rhombohedral Cd₂ScAsO₆ [R3̄] by a calculation of effective masses (r²SCAN on HSE06's structure, without spin-orbit coupling) => average hole effective mass 2.50 m_e, electron density-of-states effective mass 0.31 m_e, electron effective mass in the lightest direction 0.31 m_e, electron effective mass in the heaviest direction 0.35 m_e, vertical energy gap from the conduction band edge to the next band up 2.36 eV, hole density-of-states effective mass 3.96 m_e
CaBeC [P21/c] by r²SCAN+rVV10 => volume per atom 13 Å³ per atom
tetragonal Na₂MgGeS₄ [I4̄] by r²SCAN => ρ 2.37 g/cm^3, cohesive energy 3.60 eV/atom
4Hb-tantalum diselenide, wavelength: 633, thickness: 200 by GGA-PBEsol => C* 13, solar-weighted absorptance of a planar surface 60 %, visible light transmittance of a film 200 nm thick 1 %, width of the hyperbolic energy window 0.00 eV, reflectance contrast between polarisations at 633 nm 6 points